Simulation summary

HfCo4Al8 [I4/mmm] by PW91 -> electronic density of states near the Fermi level (within about 0.4 eV) 0.627 states/eV per atom
Pt5PdGe2Si [Amm2], +2.4% biaxial strain in the (001) plane, other dimensions held by PBEsol -> nearest-neighbor distance averaged over all atoms 2.501 Å, d_min(Pd–first shell) 2.513 Å, distance from palladium to the furthest atom in its first coordination sphere 2.953 Å
Bi7AsTe4 [P3m1] by r²SCAN+rVV10 -> electronic density of states near the Fermi level (within about 0.4 eV) 0.443 states/eV per atom
PbSi9 [C2] by MACE-MPA-0 (machine-learned potential) (remark: without LO-TO splitting) -> highest-frequency Γ mode without LO–TO splitting 273 cm⁻¹
Cs2IBr [Fm-3m] by WC (remark: without LO-TO splitting) -> highest-frequency Γ mode without LO–TO splitting 75 cm⁻¹
AlGa3In2Sb6 [P3m1] by r2SCAN -> K_0 49 GPa
Mn2AlB2 MAB phase [Cmmm], -2.4% uniaxial strain along [100] by PBE -> distance from boron to the furthest atom in its first coordination sphere 1.733 Å, mean ε_trans 0.915 %
Al2CuMn [P4/mmm] by LDA -> average volume per atom 12.3 A^3/atom
Mg2RbAsSe [I-4m2] by BLYP -> average volume per atom 34.3 A^3/atom
Ge2NBr, isolated sheet by PBE -> calculated band-gap energy 0.73 eV
GaIn3Se3S [P3m1], +1% (0001) biaxial strain by MACE-MPA-0+D3(BJ) (machine-learned potential) -> E_strained − E_unstrained 1.682 meV per atom, average of the two in-plane principal stresses (tension taken as positive) 0.931 GPa
GeSb2S4, isolated sheet by rev-vdW-DF2 (remark: doubtful) -> ionization energy 5.24 eV
SnFe2BaO6 [R3] by LDA -> magnetization M 0.00 Bohr magnetons per atom
monoclinic ZrO2 [P21/c], -1% biaxial strain in the (010) plane by rigid-ion Morse (force field) -> E_strained − E_unstrained 1.822 meV per atom, average of the two in-plane principal stresses (tension taken as positive) -2.622 GPa
Sb2ScAlO6 [Pmm2] by LDA (remark: doubtful) -> hole effective mass m_h* harmonically averaged over directions 0.431 m₀
Sn2Co3 [R-3m], +3% (0001) biaxial strain by SevenNet-0 (machine-learned potential) -> E_strained − E_unstrained 14.19 meV per atom, average of the two in-plane principal stresses (tension taken as positive) 4.570 GPa
CoNiTe2 [P-3m1] by PBE (remark: without LO-TO splitting) -> highest-frequency Γ mode without LO–TO splitting 206 cm⁻¹
PbSiAs2 [R3m] by rVV10 -> average volume per atom 29.9 A^3/atom
thortveitite-type In2Ge2O7 [C2/m] by PBEsol (remark: without LO-TO splitting) -> highest-frequency Γ mode without LO–TO splitting 979 cm⁻¹
MoW [Ama2], +2.4% uniaxial strain parallel to [010] by PBE -> average volume per atom 16.4 A^3/atom
In4Se3S, sheet by PBEsol (remark: doubtful) -> ionization energy 6.14 eV
Cu3Au-type Au3Pd, +1.5% uniaxial strain parallel to [001] by PBEsol (remark: doubtful) -> electronic density of states near the Fermi level (within about 0.2 eV) 0.321 states/eV per atom
Ge2As2Te5 [P-3m1], pressure: 0.5 GPa by PBE (remark: doubtful: the gap is so narrow that the bands may be inverted) -> m_e* 0.08 m₀
Mo2SSe3, isolated sheet, in-plane ε_xx = ε_yy = -1.6% by optB86b-vdW (remark: doubtful) -> ionization energy 5.75 eV